DFT results

Mg3IrCu2 [P-3m1], (10-10) surface, 7.6 Å film by DFT-r2SCAN => surface energy γ 1.43 J m-2
C15 NbCr2, Ir substitutional on Nb, sublattice concentration 1/8 by DFT-r2SCAN => unit cell dimension a 6.877 Å, average distance from the impurity site to the 16 nearest atoms 2.860 Å, per-atom volume change ΔV/V_0 -1.574 %
Ba2AuZn3 [Fmmm], Cd substituting for Au, 1 in 4 by vdW-DF-cx => energy of substitution 0.92 eV
Ag2CdGeS4 [I-42m], Pb substitutional on Ag, sublattice concentration 1/8 by DFT-HSE06 => computed widest gap in the density of states around E_F 1.635 eV, computed energy of the lowest unoccupied state relative to the highest occupied state 0.000 eV; vs measured: undoped Ag2CdGeS4 (orthorhombic): band gap 2.32 eV
In2GaAl3P6 [P3m1] by DFT-r2SCAN => computed widest gap in the density of states around E_F 1.435 eV, computed energy of the lowest unoccupied state relative to the highest occupied state 1.435 eV
MgRu2Ge2 [I4/mmm], (100) slab, 4.2 Å slab by PBEsol+DMFT => computed energy gap 0.00 eV
Ag5SF4 [I4/m] by DFT-PBEsol => average volume per atom 14.8 Å3/atom
ordered GaTe0.5Se0.5 [Pnma], 2D form, 2-layer by PBEsol+D3 => ionisation energy 5.10 eV
Ti2VMo2 [R-3m], Ta substitutional on Ti, sublattice concentration 1/14 by r²SCAN+SOC => energy of substitution 0.02 eV
CsAgAu2Se2 [C2/m], neutral Au-on-Cs antisite, 36-atom cell, from the pure elements by PET-MAD-S 1.6 (machine-learned potential) => formation energy E_f 3.85 eV
chalcopyrite AgInSe2, Nb substitutional on In, sublattice concentration 1/8 by DFT-PBEsol => energy of substitution 1.12 eV
Hf2NbTi2C5 [R-3m], Ag substitutional on Ti, sublattice concentration 1/8 by DFT-HSE06 (remark: doubtful: it includes the strain energy of another functional's geometry) => energy of substitution 8.41 eV
Be2ZnTe3 [Cc], neutral Zn antisite on the Be site (site 1 of 2), 36-site supercell, all Δμ = 0 relative to the elemental phases by MACE-MPA-0 (machine-learned potential) => formation energy E_f -0.09 eV
ZrCuGa [Pnma], (100) slab, 9.7 Å slab by HISS => electron work function 4.71 eV
HfO2 [Pmn21], (100) slab, 8.5 Å slab by HSE12 (remark: doubtful: it includes the strain energy of another functional's geometry) => surface energy γ 1.96 J m-2
HfSeH2 [R-3m], neutral Hf vacancy, 32-atom cell by HISS (remark: doubtful: the moment doesn't fit the electron count, so bands are partly filled on this k-mesh) => computed widest gap in the density of states around E_F 0.406 eV, computed energy of the lowest unoccupied state relative to the highest occupied state 0.000 eV, total magnetization of the cell 0.750 μ_B, highest spin magnetic moment among all atomic sites 0.547 μ_B
Sc2GeTe [R3m] by DFT-HSE06 (remark: doubtful: it includes the strain energy of another functional's geometry) => E_form -1.11 eV per atom
Sn2SSe3 [Pmn21], neutral S vacancy, 24-atom cell by HSE06+D3(BJ) => computed widest gap in the density of states around E_F 0.642 eV, computed energy of the lowest unoccupied state relative to the highest occupied state 0.642 eV
La3CuO6 [P2/m], (110) surface, 9.5 Å film by DFT-HSE06 => computed minimum direct band gap 2.277 eV
TiVO3 [R32], neutral Ti antisite on the vanadium site, 40-atom supercell by DFT-r2SCAN => average outward movement of the atoms coordinating the defect site -0.035 Å, greatest distance moved by any host atom 0.047 Å
SiCl2 [Pnma] by DD-r²SCANH => computed widest gap in the density of states around E_F 4.101 eV, computed energy of the lowest unoccupied state relative to the highest occupied state 4.101 eV
InAl5N5P [P3m1], neutral P antisite on the Al site (site 5 of 5), 48-atom supercell by DFT-r2SCAN => average outward movement of the atoms coordinating the defect site -0.190 Å, greatest distance moved by any host atom 0.455 Å
Sc2V2GeSi [P4mm], neutral Sc-on-V antisite, 24-atom cell, from the pure elements by DFT (LDA) (remark: doubtful: it includes the strain energy of another functional's geometry) => formation energy E_f -0.10 eV
La2AlSi2 [P4/mbm], neutral missing Al atom, 30-atom supercell by DFT-PBEsol => average DOS within approximately ±0.4 eV of the Fermi level 0.457 states/eV per atom